Computed values

Fe2Pt4Pd3 in C2/m, (100) surface, 8.2 Å film / DFT (r2SCAN) / work function 4.67 eV
NbPtGe in P-6m2, #187, (11-20) surface, 12.9 Å thick / hybrid DFT (HSE06) / work function 4.64 eV
Ta<sub>5</sub>W<sub>4</sub>Cu in P4/mmm, #123, (110) surface, 9.1 Å thick / r2SCAN+SOC / work function 4.83 eV
NbRh<sub>8</sub> in I4/mmm, #139, (100) surface, 8.1 Å thick / HISS / work function 4.17 eV
Sr4Cu2Al3 in C2/m, (010) surface, 6.0 Å film / hybrid DFT (HSE06) / work function 2.61 eV
Ag2ClF2 in Fddd, (001) surface, 9.5 Å film / hybrid DFT (HSE06) / work function 6.79 eV
Hf3NbAl2C2 in P3m1, (11-20) surface, 6.4 Å film / HISS / work function 3.22 eV
WMo, (111) film, about 7 Å thick / optB86b-vdW / work function 4.44 eV